DFT results

## cubic Al3Sc (scandium trialuminide) (Pm-3m, no. 221), O_i center, lowest-energy site, O coordinated by 3 Al and 1 Sc
DFT-r2SCAN results
nearest O–Al separation: 1.82 angstrom
nearest O–Sc separation: 2.14 angstrom
d(O–nearest ideal Al site): 1.70 angstrom

## interstitial O at the Σ5 (210)[001] symmetric tilt grain boundary in CsCl-type RuAl, 0.84 solute atoms per nm²
DFT-r2SCAN results
shortest O-Al contact: 1.77 angstrom
shortest O-Ru contact: 2.20 angstrom
solute-induced expansion normal to the boundary (relative to the clean boundary): 0.06 angstrom

## cubic Al (aluminium) (Fm-3m, no. 225), pair of substitutional tungsten (replacing aluminum) and interstitial oxygen atoms, 108-site supercell, pair separation 3.44 Å, 2 common host neighbors, O coordinated by 4 Al
DFT-r2SCAN results
nearest O–Al separation: 1.83 angstrom